Computed values

With B3LYP-D4/C-PCM with no outer waters, we obtain for [MoO$_3$(O$_2$)]2- in aqueous media (roughly trigonal bipyramidal, singlet, ligand bound by 2 O; ligand, in any protonation state: peroxide) a highest harmonic wavenumber of 911 cm-1.

With B3LYP-D4/C-PCM with no outer waters, we obtain for aqueous [SeO(OH)2] (trigonal pyramidal, singlet) a highest harmonic wavenumber of 3699 cm-1.

Calculations on the aqueous [Pb(C$_5$H$_7$O$_2$)(H$_2$O)$_3$]⁺ ion (roughly square pyramidal, singlet, ligand bound by 2 carbonyl O; ligand, in any protonation state: acetylacetonate) with B3LYP-D4/C-PCM with no outer waters yield a highest harmonic wavenumber of 3831 cm-1.

With B3LYP-D4/C-PCM with no outer waters, we obtain for [Fe(CH$_2$O$_2$)(OH)(H$_2$O)$_4$]²⁺ dissolved in water (octahedral, sextet, ligand bound by 1 carboxyl O, protonated at carboxyl O; ligand, in any protonation state: formate) a highest harmonic wavenumber of 3810 cm-1.

With B3LYP-D4/C-PCM with no outer waters, we obtain for aqueous C9H8NO⁺ (singlet, protonated at phenolic O and ring N; ligand, in any protonation state: 8-hydroxyquinolinate) a highest harmonic wavenumber of 3759 cm-1.

Calculations on [Au(NH$_3$)$_2$(H$_2$O)$_2$]³⁺ in aqueous solution (square planar, singlet) with B3LYP-D4/C-PCM with no outer waters yield a highest harmonic wavenumber of 3714 cm-1.

Calculations on aqueous C3H12N2²⁺ (singlet, protonated at amine N ×2; ligand, in any protonation state: 1,3-diaminopropane) with B3LYP-D4/C-PCM with no outer waters yield a highest harmonic wavenumber of 3491 cm-1.

With B3LYP-D4/C-PCM with no outer waters, we obtain for the water-solvated [Au(NO$_3$)(H$_2$O)] complex (linear, singlet, ligand bound by 1 O; ligand, in any protonation state: nitrate) a highest harmonic wavenumber of 3774 cm-1.

With B3LYP-D4/C-PCM with no outer waters, we obtain for [Fe(C$_3$H$_3$O$_4$)(H$_2$O)$_5$]²⁺ dissolved in water (octahedral, sextet, ligand bound by 1 carboxyl O, protonated at carboxyl O; ligand, in any protonation state: malonate) a highest harmonic wavenumber of 3800 cm-1.

Calculations on [Fe(C$_5$H$_7$O$_2$)(H$_2$O)$_4$]²⁺ dissolved in water (octahedral, sextet, ligand bound by 2 carbonyl O; ligand, in any protonation state: acetylacetonate) with B3LYP-D4/C-PCM with no outer waters yield a highest harmonic wavenumber of 3814 cm-1.

With B3LYP-D4/C-PCM with no outer waters, we obtain for the water-solvated [WOF$_3$(H$_2$O)$_2$] complex (distorted octahedral, doublet) a highest harmonic wavenumber of 3819 cm-1.

With B3LYP-D4/C-PCM with no outer waters, we obtain for the aqueous [Co(C$_6$H$_5$O)(H$_2$O)$_5$]⁺ ion (octahedral, quartet, ligand bound by 1 phenolic O; ligand, in any protonation state: phenolate) a highest harmonic wavenumber of 3831 cm-1.

With B3LYP-D4/C-PCM with no outer waters, we obtain for MoO$_2$(C$_4$H$_4$O$_6$)(OH)(H$_2$O)⁻ (aq) (distorted octahedral, singlet, ligand bound by 1 alcohol O and 1 carboxyl O, protonated at alcohol O and carboxyl O; ligand, in any protonation state: L-tartrate) a highest harmonic wavenumber of 3806 cm-1.

Calculations on the aqueous [Hg(C$_6$H$_5$N$_3$)(OH)(H$_2$O)$_2$]⁺ ion (distorted seesaw, singlet, ligand bound by 1 ring N, protonated at ring N; ligand, in any protonation state: benzotriazole) with B3LYP-D4/C-PCM with no outer waters yield a highest harmonic wavenumber of 3842 cm-1.